{"formula": "ordered GaTe0.5Se0.5", "case": "neutral Se antisite on the Te site (SeTe) in a sheet, supercell size: 36 atoms", "xc": "PBEsol", "remark": "doubtful", "valence band maximum below the vacuum level [eV]": 5.71}
{"formula": "ordered Rb0.75Na0.25", "sg": "Fm-3m", "xc": "rSCAN", "D(E) averaged from about 0.4 eV below to about 0.4 eV above E_F [states/eV per atom]": 0.715}
{"formula": "BST50 (BaSrTi2O6)", "sg": "Fm-3m", "lab value": "Ba0.5Sr0.5TiO3 (alloy, Pm-3m): electronic permittivity = 5.72 (298 K, square of refractive index, film deposited at 40% OMR, refractive index squared); Ba0.5Sr0.5TiO3 (alloy, cubic perovskite, Pm-3m): refractive index = 2.19 (at 850 nm, 298 K, average over 800-900 nm, polycrystalline PLD film on quartz, transmittance)", "xc": "PBE", "ε_∞ (isotropic average)": 6.554, "n_∞ (orientational average)": 2.560, "n_e − n_o": 0.000}
{"formula": "Al2Cd", "sg": "I4/mmm", "case": "(100) surface, 9.1 Å film", "xc": "PET-OMAD-S (machine-learned potential)", "surface energy per unit area [J/m²]": 0.80}
{"formula": "PbCdSSe (11-20) surface", "sg": "R3m", "case": "8.3 Å thick", "xc": "PBEsol", "E_vac − E_CBM [eV]": 3.62}
{"formula": "HfTiC2", "sg": "P4/mmm", "case": "(110) surface, 8.9 Å film", "xc": "PBEsol", "D(E) averaged from about 0.2 eV below to about 0.2 eV above E_F [states/eV per atom]": 0.175}
{"formula": "KLaTi2O6", "sg": "Amm2", "case": "Cl substituting for O (site 3 of 3), 1 in 18", "xc": "PBE", "remark": "doubtful: the moment doesn't fit the electron count, so bands are partly filled on this k-mesh", "total spin magnetic moment of the cell [Bohr magnetons]": 0.750, "highest spin magnetic moment among all atomic sites [Bohr magnetons]": 0.170}
{"formula": "BiSbSeTe2", "sg": "P21/m", "case": "isolated sheet, number of layers: 1", "xc": "HSE06@PBE", "E_vac − E_CBM [eV]": 4.18}
{"formula": "HfSnS4", "sg": "Imma", "xc": "PBE", "a-axis lattice constant [angstrom]": 7.334, "lattice constant b [angstrom]": 7.428, "c-axis lattice parameter [angstrom]": 10.61}
{"formula": "ordered Sn0.2Si0.3Ge0.5", "sg": "Cm", "case": "neutral Si vacancy (VSi) (site 1 of 2), 30-atom supercell, referenced to the pure elements", "xc": "vdW-DF-C09", "remark": "doubtful: it includes the strain energy of another functional's geometry", "E_f [eV]": 1.78}
{"formula": "Ba3CaBi4S8F4", "case": "sheet", "xc": "HSE06@PBE", "remark": "doubtful", "E_vac − E_CBM [eV]": 4.31}
{"formula": "ordered W0.25Mo0.75S2", "sg": "P-6m2", "case": "neutral W antisite on the Mo site (WMo) (site 1 of 2), 48-atom supercell, referenced to the pure elements", "xc": "rVV10", "E_f [eV]": 0.19}
{"formula": "RbLaF4 (11-20) surface", "sg": "R-3m", "case": "8.3 Å thick", "xc": "PBEsol+D3(BJ)", "valence band maximum below the vacuum level [eV]": 6.84}
{"formula": "ordered ZnSe0.5Te0.5", "sg": "R3m", "xc": "Stillinger-Weber (force field)", "volume [A^3/atom]": 25.6}
{"formula": "TiW2 (0001) surface", "sg": "P-3m1", "case": "13.7 Å thick", "xc": "PBEsol", "D(E) averaged from about 0.2 eV below to about 0.2 eV above E_F [states/eV per atom]": 0.984}
{"formula": "AuCu3-type YIn3", "sg": "Pm-3m", "case": "neutral Y-on-In antisite, 32-atom cell", "xc": "PBE", "D(E) averaged from about 0.4 eV below to about 0.4 eV above E_F [states/eV per atom]": 0.465}
{"formula": "L12 TaCo3", "sg": "Pm-3m", "case": "(111) surface, 6.2 Å film", "xc": "WC", "remark": "doubtful: it includes the strain energy of another functional's geometry", "surface energy per unit area [J/m²]": 3.08}
{"formula": "Pt2SSe2Te", "sg": "Cm", "case": "(010) surface, 5.7 Å film", "xc": "r2SCAN", "remark": "doubtful: it includes the strain energy of another functional's geometry", "surface energy per unit area [J/m²]": 0.92}
{"formula": "L12 PtNi3 (111) surface", "sg": "Pm-3m", "case": "8.4 Å thick", "xc": "PBE", "D(E) averaged from about 0.2 eV below to about 0.2 eV above E_F [states/eV per atom]": 1.666, "spin polarisation of the electronic states near the Fermi level [%]": -76.23, "highest spin magnetic moment among all atomic sites [Bohr magnetons]": 0.813}
{"formula": "ordered Ge0.25Si0.75", "sg": "R-3m", "case": "neutral Si vacancy (VSi) (next to 3 Ge and 1 Si), 32-atom supercell, Ge-rich conditions", "xc": "MACE-MPA-0 (machine-learned potential)", "E_f [eV]": 2.16}
{"formula": "TiNbC2", "sg": "P4/mmm", "case": "(110) surface, 8.8 Å film", "xc": "WC", "remark": "doubtful: it includes the strain energy of another functional's geometry", "surface energy per unit area [J/m²]": 1.65}
{"formula": "galena (lead sulfide)", "sg": "Fm-3m", "case": "(001) surface, 11.8 Å thick", "lab value": "PbS (Fm-3m): electron affinity = 4.6 eV (300 K)", "xc": "PBE", "E_vac − E_CBM [eV]": 3.11}
{"formula": "Li2TaNbO6 (010) surface", "sg": "Amm2", "case": "9.8 Å thick", "xc": "PBEsol", "surface energy per unit area [J/m²]": 0.22}
{"formula": "In4Sb3N", "sg": "P-43m", "xc": "PBE", "heat of formation [eV per atom]": 0.12}